Calculated properties

| formula | space group | system | method | remark | result |
|---|---|---|---|---|---|
| silanol-terminated SiO₂ (α-cristobalite, (101) face) with 4.9 single ≡Si–OH sites per nm² | - | I atom (bonded to Ti; one of 4 alike) of intact adsorbed TiI4, adsorption density 0.61 nm⁻² | PBEsol ΔSCF on r2SCAN+rVV10 geometries | its lab check passed, but had no case like this | I 3d5/2 XPS peak position on a binding-energy scale zeroed at the adsorbate-free surface's vacuum level and calibrated with one measured line 625.13 eV |
| reaction Cu(acac)2* → Cu(CH3C(O)CHC(CH2)O)(acac)* + H* on Al-terminated θ-CuAl2(001) precovered with 1.6 acac per nm² | - | 1.83 nm² cell, acac: acetylacetonate | harmonic transition-state theory on optB88-vdW//rev-vdW-DF2 | the same calculation in rev-vdW-DF2 missed its lab check on clean surfaces' barriers; the surface itself rearranges; the layer rearranges into a higher form than its reference, and a lower one may exist; may be too fast, as any rise to the separated fragments isn't counted | log10 of the probability of reaction per impinging gas molecule at 300 °C, provided the layer does not block it 0.0 |
| unsupported 6-cation-layer ZrO₂ (110) slab cleaved from the tetragonal P42/nmc phase | - | symmetry-constrained bare slab at +1.5% biaxial strain, indexed to a 3.6 × 3.6 × 5.2 Å cell | r2SCAN+rVV10 | not checked against measurements; keeps its phase only while its symmetry is held; the k-mesh can miss a band edge | VBM depth below the mean vacuum level of the two faces 7.21 eV; electron affinity χ (two-surface average) 3.78 eV; computed VBM–CBM gap (counting any surface states) 3.4 eV |
| the reaction NH2* → NH* + H* on Ru(10-11) | - | - | r2SCAN+rVV10//rev-vdW-DF2 | not checked against measurements | ΔEr (each adsorbed species calculated separately) -0.74 eV |
| Pca2₁ Hf₀.₅Zr₀.₅O₂ with 12.5% In on cation sites, compensated by vacancies on 3.12% of O sites | - | fully relaxed Hf₁₄Zr₁₄In₄O₆₂ supercell, one special quasi-random structure | DFT (LDA) | not checked against measurements | a-axis lattice constant 5.164 Å; b-axis lattice constant 5.024 Å; c-axis length 5.051 Å |
| amorphous multicomponent oxide with In, Ga and Zn cations in a mole ratio of 1:1:2 | - | O atom (neighbours Ga at 1.86 Å (which has 4 O), In at 2.08 Å (5 O), In at 2.09 Å (5 O)), defect-free, melt-quenched sample 3, broadened by 1 eV, energy scale aligned to the experimental peak of ZnO | LAK with a full core hole on r2SCAN geometries | not checked against measurements; a learned potential made the glass | cross-section at the top of the only O K-edge NEXAFS peak 1.21 Mb |
| a-HfO₂ with an OH site density of 6.7 sites/nm² | - | reaction O-H* + Hf(NMe2)4 → O-Hf(NMe2)3* + HNMe2 (Hf(NMe2)4 = tetrakis(dimethylamido)hafnium) at a full inhibitor layer of methanethiol (bound by MeSH + OH* → CH3S* + H2O; 3.3 per nm²), less one molecule per cell,, 1.19 nm² slab cell, gas phase at 10 Pa | transition-state theory on optB88-vdW//r2SCAN+rVV10 | not checked against measurements; one patch of a glass that a learned potential made; with estimated vibrations | log10[k(250 °C)/s⁻¹] for the adsorbed precursor state reacting 12.7; log10 of the reactive sticking probability at 250 °C 0.0 |
| gas-phase reaction AsH2(SMe) → AsH2 + SMe | - | - | PBE0-D3(BJ) | not checked against measurements | bond dissociation enthalpy (BDE) at 298 K 240.2 kJ mol⁻¹; entropy change of the reaction at 298 K and 1 bar 156 J/(mol K) |
| amorphous InGaZnO4 | - | O atom (bonded to 1 In, 1 Ga and 1 Zn; 3.09 Å from the defect) at interstitial H (charge +1; as a hydroxyl; nearest metals Zn at 2.3 Å, Ga at 2.4 Å, Zn at 2.8 Å, In at 3.0 Å and Ga at 3.1 Å) | HSE06 on r2SCAN geometries | such values missed their lab check; a learned potential made the glass; the structure isn't a minimum in HSE06; includes a lasting rearrangement of the glass | NQCC C_Q for ¹⁷O 5.38 MHz |
| δ-Ni₂Si(100) slab (cell axes b < a < c) with Ni termination and a CH adsorbate layer | - | in-plane cell area 1.05 nm² | RPBE//rev-vdW-DF2 | not checked against measurements | mean formation energy per adsorbate at 1.0 per nm², against CH₄(g) and H₂(g) 1.99 eV; mean formation energy per adsorbate at 3.8 per nm², against CH₄(g) and H₂(g) 2.20 eV; mean formation energy per adsorbate at 5.7 per nm², against CH₄(g) and H₂(g) 2.31 eV; mean formation energy per adsorbate at 7.6 per nm², against CH₄(g) and H₂(g) 2.38 eV |
| a regular Si-Si bond near the interface of SiO2 on Si0.5Ge0.5(001) strained to Si | - | 1.6 Å into the Si0.5Ge0.5 from interface 1, total charge 0, reaction: among the atoms of Si-Si + H2O, a step that breaks Si-Si and O-H and forms Si-O, Si-H and Si-O | r2SCAN+rVV10 | one path at one site in one model; not checked against measurements | reaction energy 0.27 eV |
| additional aluminum atom in the amorphous MgAl₂O₄ matrix | - | in charge state +3, EF = (E_VBM + E_CBM)/2, averaged over the most favourable site per cell | DFT-r2SCAN | not checked against measurements; a learned potential made the glass | solution energy with bulk aluminum as the reference state -1.63 eV; E_sol (ref. free Al atom) -5.21 eV |
| elementary step CH₃NH* → CH₃* + NH* on the Mo/N termination of β-Mo₂N(001) | - | - | harmonic transition-state theory on RPBE//rev-vdW-DF2 | - | log10(kf/s⁻¹) at 200 °C -3.2; log10(kf/s⁻¹) at 300 °C -0.4; log10(kf/s⁻¹) at 400 °C 1.7; 300 °C reverse rate constant per site at unit coverages, log10(k/s⁻¹) -4.4 |
| 4-atom Co nucleus on an Ag(111) substrate | - | unreacted with the surface | r2SCAN+rVV10 | this method missed its lab check | energy of the heaped or upright form less the flat-lying form 0.37 eV |
| gas-phase DEA channel SiF₃(OAc) + e⁻ → SiF₃⁻ + OAc | - | - | ωB97M-V//ωB97X-D3(BJ) | not checked against measurements | Eth (thermochemical, 0 K) 2.94 eV |
| reaction Ir(acac)(CO)2* + O* → Ir(CO)2* + CH3C(O)2CHC(CH3)O* on Ir(211) | - | acac: acetylacetonate | r2SCAN+rVV10//rev-vdW-DF2 | the same calculation in rev-vdW-DF2 missed its lab check; the saddle is only one stage's, and another may be higher; DFT didn't follow the whole path; the saddle is mainly another motion than the bond's breaking | barrier height from the separately adsorbed reactants 2.45 eV |
| Cl⁻ + GaCl(OCH₂CF₃)⁺ (rearranged) ion-pair channel of gas-phase GaCl₂(OCH₂CF₃) under electron impact | - | - | r2SCAN-D4//ωB97X-D3(BJ) | not checked against measurements | Eth (thermochemical, 0 K) 8.21 eV |
| the gas-phase dissociative ionization e⁻ + MeSO3H → CH3SO3 + H⁺ + 2 e⁻ | - | parent molecule: methanesulfonic acid | PBE0-D3(BJ)//ωB97X-D3(BJ) | not checked against measurements | Eth (thermochemical, 0 K) 17.99 eV |
| electron-impact fragmentation of LaCl₃(NH₃) gas into the anion LaCl₃⁻ and the cation NH₃⁺ | - | - | PBE0-D3(BJ)//ωB97X-D3(BJ) | not checked against measurements | Eth (thermochemical, 0 K) 9.78 eV |
| hydroxyl-terminated α-Al₂O₃(0001) at a bridging OH coverage of 15.3 nm⁻² | - | O atom (bonded to C; accepting 2 H bonds from O) of intact adsorbed CF3COOH, adsorption density 0.73 nm⁻² | HSE06 ΔSCF on r2SCAN+rVV10 geometries | not checked against measurements; partly dissociated, with a bond stretched by over 18% | ΔBE(O 1s) vs. O bonded to C in CF₃COOH(g) -2.84 eV |
| wz-AlN with a cation-site In concentration of 8.33% | - | (0001) film, +1% biaxial strain, one Al₄₄In₄N₄₈ SQS | HSE06 on r2SCAN+rVV10 geometries | this method missed its lab check | computed VBM–CBM gap (counting any defect levels) 4.6 eV |
| clean W(110) | - | reaction Mo(CO)6 → Mo(CO)6* (between the inhibitors) at a full inhibitor layer of 2,2,6,6-tetramethyl-3,5-heptanedione (enol) (bound by Hthd → C11H19O2* + ½ H2; 1.3 per nm²), A = 1.48 nm² per cell | rev-vdW-DF2//r2SCAN+rVV10 | not checked against measurements | reaction energy from the separated reactants to the adsorbed products -3.16 eV |
| Al₂Ti | Cmmm | 0.2 atomic percent excess aluminum, in the setting with a shorter than b | PBEsol + dilute-defect thermodynamics | the same calculation in r2SCAN missed its lab check on diffusion in compounds; may not be converged with the cell's size | Ea = E_f + Em for diffusion along [010] mediated by Al antisite-vacancy pairs at 300 °C, effective value 3.03 eV |
| initially bare Si(100), with buckled dimers (p(2×2)), then modified (added F: 10.2 per nm²) | - | recoil ejection of SiF2 from the surface, kick along the outward normal to the group SiF2 as a whole, which has 2 Si-Si bonds to the surface and whose Si lies 1.49 Å below the highest atom, 1.18 nm² cell at 0 K, one trajectory after a recoil of 5.413 eV | r2SCAN molecular dynamics | - | SiF₂ kinetic energy perpendicular to the surface at 244.73 fs 0.43 eV |